r2SCAN+rVV10 with HSE06 band edges predicts that the orthorhombic CoGe₂(201)/rhombohedral MoS₂(0001) contact (remark: this method failed a lab check: a barrier's change between two metals on one substrate) has a ΦBn of 0.51 eV and a ΦBp of 0.90 eV.
r2SCAN gives a Zr₅Si₃/Si(100) stack, with segregated As a γ_int of 0.78 J m-2.
r2SCAN gives Cd on CdSe(0001) a γ_int of 0.32 J m-2.
r2SCAN+rVV10 with HSE06 band edges gives cubic CoCr₂O₄(100)/hexagonal InN(112̄0) a ΔEv (CoCr₂O₄ relative to InN) of -0.08 eV and a ΔEc (CoCr₂O₄ relative to InN) of 3.09 eV.
r2SCAN+rVV10 with HSE06 band edges predicts that cubic GaP(110)/rhombohedral Ga₂O₃(011̄2) has a ΔEv (GaP relative to Ga₂O₃) of 3.20 eV and a ΔEc (GaP relative to Ga₂O₃) of 0.78 eV.
r2SCAN+rVV10 with HSE06 band edges gives P42/mnm MoO2(001) on R-3m CdCN2(01-12) (remark: this method failed a lab check: a barrier's change between two metals on one substrate) a ΦBn of 1.32 eV and a ΦBp of 2.28 eV.
r2SCAN+rVV10 with HSE06 band edges predicts that P63/mmc BN(0001) on F-43m GaP(110) has a ΔEv (BN relative to GaP) of -1.30 eV and a ΔEc (BN relative to GaP) of 2.01 eV.
r2SCAN+rVV10 with HSE06 band edges predicts that hexagonal Ba₄Ta₂O₉(0001)/spinel ZnCr₂O₄(111) has a ΔEv (Ba₄Ta₂O₉ relative to ZnCr₂O₄) of -1.18 eV and a ΔEc (Ba₄Ta₂O₉ relative to ZnCr₂O₄) of 0.17 eV.
r2SCAN+rVV10 predicts that CuZn(110) on top of MgO(001) has an interfacial spacing d of 2.70 Å.
r2SCAN+rVV10 gives P63/mmc Pm(0001) on Pnma LaLuO3(111) (remark: this method failed a lab check: work of separation) a work of separation W_sep of 1.65 J m-2.
r2SCAN with HSE06 band edges gives a SrVO₃/diamond(110) stack (remark: this method failed its lab check) a ΦBn of 3.45 eV and a ΦBp of 1.85 eV.
r2SCAN gives an AuGa/AlGaAs₂(001) stack a γ_int of 0.79 J m-2.